Calculated properties

compound	symmetry	theory	density of states within about 0.2 eV of the Fermi level [states/eV per atom]
Re2SSe3	P3m1, trigonal	PBE+D3(BJ)	0.716